{"formula": "SnPbSi2O8", "sg": "P2/m", "xc": "r2SCAN+rVV10", "hole eff. mass (directional harmonic avg.) [m0]": 1.467}
{"formula": "CsLaMo2O8", "sg": "P-3m1", "xc": "BEEF-vdW", "remark": "doubtful", "hole eff. mass (directional harmonic avg.) [m0]": 4.086}
{"formula": "Sc2ZnO4", "sg": "R3m", "xc": "PBEsol", "hole eff. mass (directional harmonic avg.) [m0]": 1.032, "G_Hill [GPa]": 57.53, "aggregate Young's modulus Y (VRH) [GPa]": 154.4, "single-crystal elastic constant C11 [GPa]": 265.9, "single-crystal elastic constant C12 [GPa]": 162.4}
{"formula": "cubic Fr2TlInCl6", "sg": "Fm-3m", "xc": "HLE16", "hole eff. mass (directional harmonic avg.) [m0]": 0.974}
{"formula": "monoclinic Sn2HfSiO8", "sg": "C2/m", "xc": "LDA", "hole eff. mass (directional harmonic avg.) [m0]": 1.675}
{"formula": "tetragonal ZnGeN2", "sg": "I-42d", "xc": "BEEF-vdW", "hole eff. mass (directional harmonic avg.) [m0]": 0.388}
{"formula": "Cs3AuBr2", "sg": "I4/mmm", "xc": "N12", "hole eff. mass (directional harmonic avg.) [m0]": 1.006, "single-crystal elastic constant C11 [GPa]": 15.30, "single-crystal elastic constant C12 [GPa]": 8.94, "single-crystal elastic constant C13 [GPa]": 3.26, "single-crystal elastic constant C33 [GPa]": 21.55}
{"formula": "triclinic Ag2HgBr2I2", "sg": "P1", "xc": "AM05", "hole eff. mass (directional harmonic avg.) [m0]": 0.582, "G_Hill [GPa]": 4.72, "aggregate Young's modulus Y (VRH) [GPa]": 12.55, "νH": 0.330, "aggregate compressional wave velocity VP [km/s]": 1.816}
{"formula": "cubic CaTiIrIn", "sg": "F-43m", "xc": "N12", "remark": "doubtful", "hole eff. mass (directional harmonic avg.) [m0]": 1.238}
{"formula": "rhombohedral BeCd6SeTe6", "sg": "R3m", "xc": "PBEsol", "hole eff. mass (directional harmonic avg.) [m0]": 0.202}
{"formula": "monoclinic TeSePtS6", "sg": "Cm", "xc": "r2SCAN+D3(BJ)", "hole eff. mass (directional harmonic avg.) [m0]": 0.781, "ω_max(Γ) of the simulation cell [cm-1]": 343.0}
{"formula": "monoclinic Ba2BiNbO6", "sg": "C2/m", "xc": "LDA", "remark": "doubtful", "hole eff. mass (directional harmonic avg.) [m0]": 0.399}
{"formula": "K2SeS", "sg": "P63mc", "xc": "PBEsol", "hole eff. mass (directional harmonic avg.) [m0]": 0.913, "G_Hill [GPa]": 9.83, "aggregate Young's modulus Y (VRH) [GPa]": 24.69, "ω_max(Γ) of the simulation cell [cm-1]": 356.0, "mixing enthalpy with respect to P63/mmc KS and P63/mmc KSe [meV atom⁻¹]": 9.318, "νH": 0.256}
{"formula": "orthorhombic AsNbO4", "sg": "Cmc21", "xc": "EV93", "remark": "doubtful", "hole eff. mass (directional harmonic avg.) [m0]": 2.245}
{"formula": "hexagonal CuAgAl2O4", "sg": "P-6m2", "case": "1/1 SL", "xc": "PBEsol", "remark": "doubtful", "hole eff. mass (directional harmonic avg.) [m0]": 6.615}
{"formula": "cubic CaZrH6", "sg": "Fm-3m", "xc": "PBEsol", "hole eff. mass (directional harmonic avg.) [m0]": 0.833, "G_Hill [GPa]": 10.84, "aggregate Young's modulus Y (VRH) [GPa]": 28.96, "single-crystal elastic constant C11 [GPa]": 80.42, "single-crystal elastic constant C12 [GPa]": 3.88}
{"formula": "orthorhombic Mo2WN6", "sg": "C222", "xc": "PBEsol", "remark": "doubtful", "hole eff. mass (directional harmonic avg.) [m0]": 0.706}
{"formula": "triclinic KGaGeSe3S", "sg": "P1", "xc": "r2SCAN", "hole eff. mass (directional harmonic avg.) [m0]": 1.804, "ω_max(Γ) of the simulation cell [cm-1]": 373.2, "mixing enthalpy with respect to I-4 KGaGeS4 and I-4 KGaGeSe4 [meV atom⁻¹]": 2.339}
{"formula": "rhombohedral HInSe2", "sg": "R3m", "xc": "rMGGAC", "hole eff. mass (directional harmonic avg.) [m0]": 0.865}
{"formula": "monoclinic LaYLuF3Br6", "sg": "Cm", "xc": "r2SCAN+D3(BJ)", "remark": "doubtful", "hole eff. mass (directional harmonic avg.) [m0]": 1.531}
{"formula": "InGa2BAsP3", "sg": "Cm", "xc": "HSE06", "hole eff. mass (directional harmonic avg.) [m0]": 0.230, "mixing enthalpy with respect to Cm InGa2BAs4 and Cm InGa2BP4 [meV atom⁻¹]": 33.74}
{"formula": "monoclinic Rb2TeSOF4", "sg": "Cm", "xc": "PBEsol", "remark": "doubtful", "hole eff. mass (directional harmonic avg.) [m0]": 6.690}
{"formula": "Mg5STe4", "sg": "R3m", "xc": "r2SCAN+D4", "hole eff. mass (directional harmonic avg.) [m0]": 0.546}
{"formula": "rhombohedral HgHfO3", "sg": "R-3c", "xc": "HSE06", "hole eff. mass (directional harmonic avg.) [m0]": 3.123, "ω_max(Γ) of the simulation cell [cm-1]": 764.4}
{"formula": "monoclinic LuH2S2Cl", "sg": "P21/m", "xc": "PBEsol", "remark": "doubtful", "hole eff. mass (directional harmonic avg.) [m0]": 0.779}
{"formula": "orthorhombic Zn4AlGa3O10", "sg": "Fmm2", "xc": "LDA", "hole eff. mass (directional harmonic avg.) [m0]": 2.772}
{"formula": "rhombohedral MgCd2ZnTe4", "sg": "R3m", "xc": "PBEsol", "hole eff. mass (directional harmonic avg.) [m0]": 0.211, "G_Hill [GPa]": 14.77, "aggregate Young's modulus Y (VRH) [GPa]": 39.61, "single-crystal elastic constant C11 [GPa]": 64.25, "single-crystal elastic constant C12 [GPa]": 30.93}
{"formula": "Mg2ZnS2Se", "sg": "Cmc21", "xc": "PBEsol", "hole eff. mass (directional harmonic avg.) [m0]": 0.579, "G_Hill [GPa]": 20.17, "aggregate Young's modulus Y (VRH) [GPa]": 54.41, "νH": 0.348, "aggregate compressional wave velocity VP [km/s]": 5.240, "transverse wave speed cT in a polycrystalline solid [km/s]": 2.527}
{"formula": "BaBi2ZrO6", "sg": "R-3", "xc": "r2SCAN", "remark": "doubtful", "hole eff. mass (directional harmonic avg.) [m0]": 1.399}
{"formula": "tetragonal Li2MgZnSb2", "sg": "P-4m2", "xc": "LDA", "hole eff. mass (directional harmonic avg.) [m0]": 0.168}
{"formula": "monoclinic SnGe5S2Te4", "sg": "Cm", "xc": "TASK", "hole eff. mass (directional harmonic avg.) [m0]": 0.207}
{"formula": "monoclinic Ca2Sb2O7", "sg": "C2/m", "xc": "r2SCAN", "remark": "doubtful", "hole eff. mass (directional harmonic avg.) [m0]": 2.397}